1. W₃Ag (Pm3̄m): r2SCAN average DOS within approximately ±0.2 eV of the Fermi level 0.502 states/eV per atom, mean magnitude of the group velocity on the Fermi surface 6.758 10⁵ m/s, isotropically averaged Drude plasma energy 6.408 eV, ρ × λ (directional average) 8.712 10⁻¹⁶ Ω m²